Calculated properties

At the r²SCAN level, Pb3SnTi2O9 in Cmmm, No. 65 (at 1.5 GPa) (remark: doubtful) shows a directionally averaged hole effective mass (harmonic mean) of 0.527 m_e.
According to GGA-PBEsol, ordered Ge0.125Si0.875 in Amm2, No. 38 has a directionally averaged hole effective mass (harmonic mean) of 0.201 m_e.
At the GGA-PBE level, LiAgBrI in R3m (remark: doubtful) shows a directionally averaged hole effective mass (harmonic mean) of 0.885 m_e.
According to DFT-LDA, KAlTi2O6 in Amm2, No. 38 (remark: doubtful) has a directionally averaged hole effective mass (harmonic mean) of 1.772 m_e.
According to GGA-PBE, TeMoO6 in P4/mbm, No. 127 (at 20 GPa) (remark: doubtful) has a directionally averaged hole effective mass (harmonic mean) of 1.919 m_e.
According to DFT-LDA, Al3SbAs2 in P3m1 (-1.5% biaxial strain in the (0001) plane) has a directionally averaged hole effective mass (harmonic mean) of 0.242 m_e, an E(ε) − E(0) of 5.132 meV/atom and an avg. in-plane stress (+ = tension) of -2.319 GPa.
According to GGA-PBEsol, LuNiP in F-43m, No. 216 has a directionally averaged hole effective mass (harmonic mean) of 0.234 m_e, a shear modulus (VRH average) of 55.89 GPa, an E_VRH of 146.9 GPa, an elastic stiffness constant C11 of 224.2 GPa and an elastic stiffness constant C12 of 85.80 GPa.
At the r²SCAN level, KBiSn2O6 in Amm2, No. 38 shows a directionally averaged hole effective mass (harmonic mean) of 1.614 m_e.
According to GGA-PBE, InAl2P3 in P3m1 (+3.6% shear strain between [0001] and [1-100]) has a directionally averaged hole effective mass (harmonic mean) of 0.300 m_e, an E(ε) − E(0) of 3.200 meV/atom and a τ of 1.248 GPa.
At the r²SCAN level, Ca2ZrSnO6 in P4/mmm, No. 123 (remark: doubtful) shows a directionally averaged hole effective mass (harmonic mean) of 1.189 m_e.
At the GGA-PBEsol level, MgAg2SiTe4 in I-4, No. 82 shows a directionally averaged hole effective mass (harmonic mean) of 0.243 m_e.
According to GGA-PBE, YGe2SbTe5 in P3m1, No. 156 (at 1 GPa) has a directionally averaged hole effective mass (harmonic mean) of 0.131 m_e.
At the GGA-PBE level, Li8Se3O in Pm-3m, No. 221 (on the lattice of Li8S3O) (remark: doubtful) shows a directionally averaged hole effective mass (harmonic mean) of 0.797 m_e.
At the r²SCAN level, Mg3CdSe2Te2 in Pmmm shows a directionally averaged hole effective mass (harmonic mean) of 0.461 m_e.
At the r²SCAN+D4 level, Li2Be2CSe in P4mm, No. 99 shows a directionally averaged hole effective mass (harmonic mean) of 0.718 m_e.
According to r²SCAN, a free-standing 2D crystal of In6Se5S (-2% uniaxial strain along a shortest lattice vector) (remark: doubtful) has a directionally averaged hole effective mass (harmonic mean) of 4.962 m_e.
At the r²SCAN+D3(BJ) level, calcite LuBO3 in R-3c, No. 167 shows a directionally averaged hole effective mass (harmonic mean) of 1.329 m_e.
At the GGA-PBEsol level, Ga4AlAs5 in Imm2 shows a directionally averaged hole effective mass (harmonic mean) of 0.100 m_e.
According to GLLB-SC, a free-standing 2D crystal of GaSe (+0.5% uniaxial strain along a shortest lattice vector) (remark: doubtful) has a directionally averaged hole effective mass (harmonic mean) of 2.715 m_e.
According to GGA-PBE, ordered W0.5Mo0.5O3 in P4mm, No. 99 (remark: doubtful: the gap is so narrow that the bands may be inverted) has a directionally averaged hole effective mass (harmonic mean) of 1.657 m_e.
According to GGA-PBEsol, PbS2O5 in P21/c, No. 14 (+1% biaxial strain in the (001) plane) has a directionally averaged hole effective mass (harmonic mean) of 1.595 m_e, an E(ε) − E(0) of 0.128 meV/atom and an avg. in-plane stress (+ = tension) of 0.531 GPa.
At the GGA-PBE level, TiSiO4 in C2, No. 5 (remark: doubtful) shows a directionally averaged hole effective mass (harmonic mean) of 1.652 m_e.
According to GGA-PBEsol, Lu2Ge2O5 in P-3m1, No. 164 (at 8 GPa) has a directionally averaged hole effective mass (harmonic mean) of 1.391 m_e.
At the GFN1-xTB (tight binding) level, ZrGeSi4N8 in R3m, No. 160 shows a directionally averaged hole effective mass (harmonic mean) of 1.034 m_e, a shear modulus (VRH average) of 135.9 GPa, an E_VRH of 335.4 GPa, an elastic stiffness constant C11 of 397.5 GPa and an elastic stiffness constant C12 of 97.69 GPa.
According to r²SCAN+D3(BJ), GeC in P3m1 has a directionally averaged hole effective mass (harmonic mean) of 0.441 m_e.
At the GGA-PBEsol level, Li12WMoN8 in P-4m2, No. 115 shows a directionally averaged hole effective mass (harmonic mean) of 1.408 m_e.
According to mBJ, In2GaAl2N5 in Cm, No. 8 has a directionally averaged hole effective mass (harmonic mean) of 1.070 m_e.
According to GGA-PBE, Si2P2O in Cmc21, No. 36 (+1% biaxial strain in the (001) plane) has a directionally averaged hole effective mass (harmonic mean) of 0.887 m_e, an E(ε) − E(0) of 1.344 meV/atom and an avg. in-plane stress (+ = tension) of 1.173 GPa.
At the PW91 level, InGa2P2As in P3m1 shows a directionally averaged hole effective mass (harmonic mean) of 0.089 m_e.
According to PBE+D3, CdHgZn2S4 in P3m1, No. 156 has a directionally averaged hole effective mass (harmonic mean) of 0.319 m_e.
At the GFN1-xTB (tight binding) level, B3P2As in Imm2, No. 44 shows a directionally averaged hole effective mass (harmonic mean) of 0.224 m_e, a shear modulus (VRH average) of 132.7 GPa, an E_VRH of 311.3 GPa, a polycrystalline Poisson's ratio ν (Hill average) of 0.173 and a hardness (Vickers, empirical estimate) of 20.04 GPa.
According to GGA-PBEsol, MgCd3Zn2S6 in P3m1, No. 156 has a directionally averaged hole effective mass (harmonic mean) of 0.400 m_e.